Computed values

Compound & Symmetry & Functional & Result \\
\hline
USr$_2$Tl$_3$Se$_6$ & C2/m, monoclinic & r2SCAN+rVV10 & net spin moment 0.0 μ_B/atom \\
SrGe2O5 & Cmce & DFT (r2SCAN) & rigidity modulus 66.5 GPa; elastic modulus 169 GPa; Poisson ratio 0.27; theoretical density 5.68 g/cm3; inverse volume compressibility 118 GPa; A$_U$ 1.3 \\
KTe$_2$O$_6$ & C2/m, monoclinic & DFT (r2SCAN) & electron band mass 1.20 m_e \\
SnPdRb$_2$Br$_6$ & Fm$\bar{3}$m, cubic & r2SCAN+rVV10 & highest zero-field quadrupole resonance frequency of the Br nuclei 135 MHz \\